{"compound": "amorphous gallium-zinc oxide (5:1 Ga:Zn)", "system": "O atom (bonded to 3 Ga and 1 Zn; 3.03 Å from the defect) at interstitial H (charge -1; as a hydroxyl; nearest metals Ga at 2.4 Å, Ga at 2.6 Å, Zn at 2.7 Å, Ga at 3.0 Å and Ga at 3.2 Å)", "method": "r2SCAN meta-GGA", "remark": "such values missed their lab check; a learned potential made the glass; metals trap two of the electrons; includes a lasting rearrangement of the glass", "quadrupole coupling C_Q of ¹⁷O [MHz]": -3.46, "field-gradient asymmetry η": 0.77}
{"compound": "amorphous indium-zinc oxide (5:1 In:Zn)", "system": "O atom (bonded to 3 In; 2.74 Å from the defect) at interstitial H (charge -1; as H on metal; nearest metals In at 1.8 Å, In at 2.1 Å, In at 2.8 Å, In at 3.1 Å and In at 3.2 Å)", "method": "HSE06 on r2SCAN geometries", "remark": "such values missed their lab check; a learned potential made the glass; usually not the lowest form at this charge", "quadrupole coupling C_Q of ¹⁷O [MHz]": 6.22}
{"compound": "glassy InGaZnO4", "system": "O atom (bonded to 1 Ga and 3 Zn; 3.75 Å from the defect) at an O vacancy with one H 2.7 Å away (charge -1; as H on metal; the missing O was bonded to 1 In and 3 Zn; the metals nearest to the vacant site are In at 1.4 Å, Zn at 2.2 Å, Zn at 2.4 Å, Zn at 3.0 Å and In at 3.2 Å)", "method": "HSE06 on r2SCAN geometries", "remark": "such values missed their lab check; a learned potential made the glass; metals trap two of the electrons, and in HSE06 such forms are almost never as stable as charge +1; includes a lasting rearrangement of the glass; the sign means little, as η is near 1", "quadrupole coupling C_Q of ¹⁷O [MHz]": 3.60}
{"compound": "amorphous indium-gallium oxide (1:5 In:Ga)", "system": "O atom (bonded to 1 In and 2 Ga; 2.62 Å from the defect) at interstitial H (charge +1; as a hydroxyl; nearest metals Ga at 2.4 Å, Ga at 2.5 Å, In at 2.5 Å, Ga at 2.7 Å and Ga at 3.3 Å)", "method": "HSE06 on r2SCAN geometries", "remark": "such values missed their lab check; a learned potential made the glass", "quadrupole coupling C_Q of ¹⁷O [MHz]": -3.98}
{"compound": "amorphous In-Ga-Zn oxide (In:Ga:Zn = 3:2:1)", "system": "O atom (bonded to 3 In and 1 Ga; 3.30 Å from the defect) at an O vacancy (charge 0; the missing O was bonded to 1 Ga and 3 Zn; nearest metals Zn at 1.6 Å, Ga at 1.7 Å, Zn at 2.3 Å, Zn at 2.5 Å and In at 3.2 Å)", "method": "HSE06 on r2SCAN geometries", "remark": "such values missed their lab check; a learned potential made the glass", "quadrupole coupling C_Q of ¹⁷O [MHz]": 2.73}
{"compound": "amorphous In-Ga-Zn oxide (In:Ga:Zn = 1:3:6)", "system": "O atom (bonded to 4 Zn; 3.09 Å from the defect) at interstitial H (charge +1; as a hydroxyl; nearest metals Zn at 2.4 Å, Zn at 2.4 Å, Zn at 2.5 Å, Ga at 2.6 Å and Zn at 2.6 Å)", "method": "LAK on r2SCAN geometries", "remark": "such values missed their lab check; a learned potential made the glass", "quadrupole coupling C_Q of ¹⁷O [MHz]": 2.02}
{"compound": "amorphous indium-zinc oxide (1:3 In:Zn)", "system": "O atom (bonded to 4 Zn at 1.94 to 2.04 Å), non-defective cell, melt-quench realization 7", "method": "LAK on r2SCAN geometries", "remark": "such values missed their lab check; a learned potential made the glass", "quadrupole coupling C_Q of ¹⁷O [MHz]": -1.53}
{"compound": "amorphous gallium-zinc oxide (2:1 Ga:Zn)", "system": "O atom (bonded to 2 Ga and 2 Zn; 2.42 Å from the defect) at interstitial H (charge -1; as H on metal; nearest metals Ga at 1.7 Å, Zn at 1.8 Å, Ga at 2.2 Å, Zn at 3.0 Å and Ga at 3.1 Å)", "method": "LAK on r2SCAN geometries", "remark": "such values missed their lab check; a learned potential made the glass; usually not the lowest form at this charge", "quadrupole coupling C_Q of ¹⁷O [MHz]": -2.82}
{"compound": "a-InGaZnO (In:Ga:Zn = 3:1:2)", "system": "O atom (bonded to 3 In and 1 Ga; 3.52 Å from the defect) at an O vacancy holding one H (charge -1; as H on metal; the missing O was bonded to 1 In, 1 Ga and 2 Zn; nearest metals Ga at 2.0 Å, Zn at 2.1 Å, Zn at 2.1 Å, In at 2.5 Å and Ga at 3.3 Å)", "method": "r2SCAN meta-GGA", "remark": "such values missed their lab check; a learned potential made the glass; it may ionize in a larger cell; metals trap two of the electrons, and in HSE06 such forms are almost never as stable as charge +1", "quadrupole coupling C_Q of ¹⁷O [MHz]": -1.43, "field-gradient asymmetry η": 0.25}
{"compound": "a-InGaZnO (In:Ga:Zn = 3:1:1)", "system": "O atom (bonded to 2 In, 1 Ga and 1 Zn; 2.84 Å from the defect) at interstitial H (charge -1; as H on metal; nearest metals Zn at 1.6 Å, In at 2.0 Å, In at 2.7 Å, Ga at 3.1 Å and In at 3.4 Å)", "method": "HSE06 on r2SCAN geometries", "remark": "such values missed their lab check; a learned potential made the glass; usually not the lowest form at this charge", "quadrupole coupling C_Q of ¹⁷O [MHz]": -3.56}
{"compound": "a-InGaZnO (In:Ga:Zn = 1:4:1)", "system": "O atom (bonded to 1 In and 3 Ga at 1.88 to 2.45 Å), non-defective cell, melt-quench realization 7", "method": "LAK on r2SCAN geometries", "remark": "such values missed their lab check; a learned potential made the glass", "quadrupole coupling C_Q of ¹⁷O [MHz]": -3.22}
{"compound": "amorphous gallium-zinc oxide (1:2 Ga:Zn)", "system": "O atom (bonded to 1 Ga and 3 Zn; 3.54 Å from the defect) at interstitial H (charge -1; as a hydroxyl; nearest metals Zn at 2.3 Å, Zn at 2.4 Å, Zn at 2.6 Å, Zn at 2.7 Å and Ga at 3.0 Å)", "method": "r2SCAN meta-GGA", "remark": "such values missed their lab check; a learned potential made the glass; metals trap two of the electrons, and in HSE06 such forms are almost never as stable as charge +1; includes a lasting rearrangement of the glass; the sign means little, as η is near 1", "quadrupole coupling C_Q of ¹⁷O [MHz]": -2.36, "field-gradient asymmetry η": 0.98}
{"compound": "a-InGaZnO (In:Ga:Zn = 2:1:2)", "system": "O atom (bonded to 1 In and 2 Ga; 2.95 Å from the defect) at an O vacancy with one H 2.9 Å away (charge -1; as H on metal; the missing O was bonded to 2 Ga and 1 Zn; the metals nearest to the vacant site are In at 2.1 Å, In at 2.1 Å, Zn at 2.2 Å, Zn at 3.3 Å and Ga at 3.4 Å)", "method": "HSE06 on r2SCAN geometries", "remark": "such values missed their lab check; a learned potential made the glass; it may ionize in a larger cell; metals trap two of the electrons, and in HSE06 such forms are almost never as stable as charge +1; includes a lasting rearrangement of the glass", "quadrupole coupling C_Q of ¹⁷O [MHz]": 4.95}
{"compound": "amorphous In-Zn oxide (In:Zn = 1:2)", "system": "O atom (bonded to 1 In and 3 Zn; 3.50 Å from the defect) at an O vacancy (charge +2; the missing O was bonded to 5 Zn; nearest metals Zn at 2.0 Å, Zn at 2.1 Å, Zn at 2.1 Å, Zn at 2.5 Å and Zn at 2.5 Å)", "method": "HSE06 on r2SCAN geometries", "remark": "such values missed their lab check; a learned potential made the glass; includes a lasting rearrangement of the glass", "quadrupole coupling C_Q of ¹⁷O [MHz]": 2.00}
{"compound": "amorphous gallium-zinc oxide (1:5 Ga:Zn)", "system": "O atom (bonded to 3 Zn; 3.14 Å from the defect) at an O vacancy (charge 0; the missing O was bonded to 1 Ga and 3 Zn; nearest metals Zn at 1.6 Å, Ga at 1.6 Å, Zn at 2.4 Å, Zn at 2.4 Å and Ga at 3.2 Å)", "method": "LAK on r2SCAN geometries", "remark": "such values missed their lab check; a learned potential made the glass", "quadrupole coupling C_Q of ¹⁷O [MHz]": 3.76}
{"compound": "amorphous In-Zn oxide (In:Zn = 2:1)", "system": "O atom (bonded to 2 In and 1 Zn; 3.98 Å from the defect) at interstitial H (charge -1; as a hydroxyl; nearest metals In at 2.4 Å, In at 2.7 Å, In at 2.7 Å, In at 3.3 Å and In at 3.4 Å)", "method": "LAK on r2SCAN geometries", "remark": "such values missed their lab check; a learned potential made the glass; it may ionize in a larger cell; metals trap two of the electrons, and in HSE06 such forms are almost never as stable as charge +1", "quadrupole coupling C_Q of ¹⁷O [MHz]": 4.30}
{"compound": "amorphous In-Ga-Zn oxide (In:Ga:Zn = 5:1:6)", "system": "O atom (bonded to 2 In and 2 Zn; 2.88 Å from the defect) at an O vacancy with one H 2.6 Å away (charge -1; as H on metal; the missing O was bonded to 2 In and 2 Zn; the metals nearest to the vacant site are In at 1.6 Å, In at 1.9 Å, Zn at 2.6 Å, Zn at 2.7 Å and Zn at 2.9 Å)", "method": "r2SCAN meta-GGA", "remark": "such values missed their lab check; a learned potential made the glass; it may ionize in a larger cell; metals trap two of the electrons, and in HSE06 such forms are almost never as stable as charge +1", "quadrupole coupling C_Q of ¹⁷O [MHz]": 1.59, "field-gradient asymmetry η": 0.59}
{"compound": "amorphous In-Ga-Zn oxide (In:Ga:Zn = 4:1:1)", "system": "O atom (bonded to 1 In and 2 Ga; 2.62 Å from the defect) at an O vacancy with one H 3.7 Å away (charge -1; as H on metal; the missing O was bonded to 4 In; the metals nearest to the vacant site are Ga at 1.7 Å, In at 1.7 Å, In at 1.8 Å, In at 3.2 Å and Zn at 3.6 Å)", "method": "HSE06 on r2SCAN geometries", "remark": "such values missed their lab check; a learned potential made the glass; it may ionize in a larger cell; metals trap two of the electrons, and in HSE06 such forms are almost never as stable as charge +1", "quadrupole coupling C_Q of ¹⁷O [MHz]": 5.51}
{"compound": "amorphous gallium-zinc oxide (1:1 Ga:Zn)", "system": "O atom (bonded to 2 Ga and 1 Zn; 2.84 Å from the defect) at an O vacancy holding one H (charge +1; as H on metal; the missing O was bonded to 1 Ga and 2 Zn; nearest metals Ga at 1.7 Å, Zn at 2.0 Å, Zn at 2.2 Å, Zn at 2.9 Å and Zn at 3.8 Å)", "method": "r2SCAN meta-GGA", "remark": "such values missed their lab check; a learned potential made the glass", "quadrupole coupling C_Q of ¹⁷O [MHz]": 5.15, "field-gradient asymmetry η": 0.89}
{"compound": "a-InGaZnO (In:Ga:Zn = 1:3:2)", "system": "O atom (bonded to 1 In and 2 Ga; 3.74 Å from the defect) (the higher in coupling of 2 such) at interstitial H (charge +1; as a hydroxyl; nearest metals Ga at 2.4 Å, In at 2.5 Å, In at 2.5 Å, Zn at 2.7 Å and Ga at 2.9 Å)", "method": "r2SCAN meta-GGA", "remark": "such values missed their lab check; a learned potential made the glass", "quadrupole coupling C_Q of ¹⁷O [MHz]": 5.89, "field-gradient asymmetry η": 0.28}
{"compound": "amorphous indium-gallium oxide (1:2 In:Ga)", "system": "O atom (bonded to 1 In and 2 Ga; 2.93 Å from the defect) at an O vacancy holding two H (charge +2; as one H on metal and a hydroxyl; the missing O was bonded to 1 In and 2 Ga; nearest metals Ga at 1.9 Å, In at 2.2 Å, Ga at 2.5 Å, Ga at 2.8 Å and Ga at 3.6 Å)", "method": "r2SCAN meta-GGA", "remark": "such values missed their lab check; a learned potential made the glass", "quadrupole coupling C_Q of ¹⁷O [MHz]": 5.11, "field-gradient asymmetry η": 0.02}
{"compound": "a-InGaZnO (In:Ga:Zn = 2:3:1)", "system": "O atom (bonded to 1 In and 2 Ga; 3.19 Å from the defect) at interstitial H (charge +1; as a hydroxyl; nearest metals Ga at 2.5 Å, In at 2.6 Å, In at 2.8 Å, In at 2.8 Å and In at 3.1 Å)", "method": "LAK on r2SCAN geometries", "remark": "such values missed their lab check; a learned potential made the glass", "quadrupole coupling C_Q of ¹⁷O [MHz]": 4.63}
{"compound": "a-InGaZnO (In:Ga:Zn = 5:1:3)", "system": "O atom (bonded to 2 In and 2 Zn; 3.44 Å from the defect) at an O vacancy holding two H (charge 0; as two H on metals; the missing O was bonded to 2 In and 2 Zn; nearest metals In at 2.1 Å, Zn at 2.3 Å, In at 2.4 Å, Zn at 2.6 Å and Zn at 3.7 Å)", "method": "HSE06 on r2SCAN geometries", "remark": "such values missed their lab check; a learned potential made the glass", "quadrupole coupling C_Q of ¹⁷O [MHz]": -1.25}
{"compound": "amorphous indium-gallium oxide (1:1 In:Ga)", "system": "O atom (bonded to 2 In and 1 Ga at 1.91 to 2.19 Å), non-defective cell, melt-quench realization 6", "method": "r2SCAN with semicore states", "remark": "such values missed their lab check; a learned potential made the glass", "quadrupole coupling C_Q of ¹⁷O [MHz]": 3.29}
{"compound": "a-InGaZnO (In:Ga:Zn = 2:1:3)", "system": "O atom (bonded to 2 In and 2 Zn; 3.09 Å from the defect) at an O vacancy holding two H (charge +2; as one H on metal and a hydroxyl; the missing O was bonded to 3 In and 1 Zn; nearest metals In at 2.1 Å, In at 2.1 Å, Zn at 2.5 Å, In at 2.6 Å and Zn at 3.2 Å)", "method": "HSE06 on r2SCAN geometries", "remark": "such values missed their lab check; a learned potential made the glass", "quadrupole coupling C_Q of ¹⁷O [MHz]": -1.02}
{"compound": "amorphous indium-zinc oxide (1:5 In:Zn)", "system": "O atom (bonded to 2 In and 2 Zn at 2.00 to 2.21 Å), non-defective cell, melt-quench realization 5", "method": "r2SCAN with semicore states", "remark": "such values missed their lab check; a learned potential made the glass", "quadrupole coupling C_Q of ¹⁷O [MHz]": 2.26}
{"compound": "glassy In2O3", "system": "O atom (bonded to 4 In; 2.50 Å from the defect) at interstitial H (charge -1; as a hydroxyl; nearest metals In at 2.5 Å, In at 2.6 Å, In at 2.6 Å, In at 2.7 Å and In at 3.0 Å)", "method": "HSE06 on r2SCAN geometries", "remark": "such values missed their lab check; a learned potential made the glass; it may ionize in a larger cell; metals trap two of the electrons, and in HSE06 such forms are almost never as stable as charge +1; includes a lasting rearrangement of the glass", "quadrupole coupling C_Q of ¹⁷O [MHz]": -2.03}
{"compound": "a-InGaZnO (In:Ga:Zn = 1:1:4)", "system": "O atom (bonded to 1 In and 3 Zn; 3.44 Å from the defect) at an O vacancy (charge 0; the missing O was bonded to 1 Ga and 2 Zn; nearest metals Ga at 1.5 Å, Zn at 1.7 Å, Zn at 2.2 Å, Zn at 3.1 Å and Zn at 3.2 Å)", "method": "r2SCAN meta-GGA", "remark": "such values missed their lab check; a learned potential made the glass", "quadrupole coupling C_Q of ¹⁷O [MHz]": 3.66, "field-gradient asymmetry η": 0.88}
{"compound": "a-InGaZnO (In:Ga:Zn = 1:2:1)", "system": "O atom (bonded to 1 In and 3 Zn at 1.96 to 2.08 Å), non-defective cell, melt-quench realization 5", "method": "LAK on r2SCAN geometries", "remark": "such values missed their lab check; a learned potential made the glass", "quadrupole coupling C_Q of ¹⁷O [MHz]": -2.25}
{"compound": "glassy Ga2O3", "system": "O atom (bonded to 3 Ga; 2.86 Å from the defect) at an O vacancy holding one H (charge +1; as H on metal; the missing O was bonded to 3 Ga; nearest metals Ga at 1.6 Å, Ga at 2.8 Å, Ga at 3.0 Å, Ga at 3.1 Å and Ga at 3.3 Å)", "method": "HSE06 on r2SCAN geometries", "remark": "such values missed their lab check; a learned potential made the glass", "quadrupole coupling C_Q of ¹⁷O [MHz]": 4.86}